{"compound": "3C-carborundum", "space_group": "F-43m", "system": "Ru_Si center, 3C polytype, charge +1, spin 1/2, about D2d symmetry, nucleus: Si with 4 C at 1.88 to 1.90 Å, 3.12 Å from the atom with the most spin, mean of 8 alike", "method": "DD-PBE0 on HSE06 geometries", "remark": "the isotropic part lacks core polarization", "isotropic hyperfine constant a(²⁹Si) [MHz]": -6.29, "A_dip(²⁹Si) (A∥ = A_iso + 2A_dip) [MHz]": -1.23}